| compound | case | method | remark | C_Q (e²qQ/h) of ¹⁷O [MHz] | electric field gradient asymmetry parameter |
|---|---|---|---|---|---|
| amorphous InGaZnO4 cooled from the melt at 270 K/ps | O atom (neighbours Ga at 1.83 Å (which has 4 O), In at 2.15 Å (6 O), In at 2.16 Å (5 O); 2.68 Å from the defect) at interstitial H (charge -1; as H on metal; nearest metals Zn at 1.7 Å, In at 1.9 Å, Zn at 2.6 Å, Ga at 2.8 Å and Ga at 3.0 Å) | r2SCAN | such values missed their lab check; a learned potential made the glass; usually not the lowest form at this charge | 5.32 | 0.55 |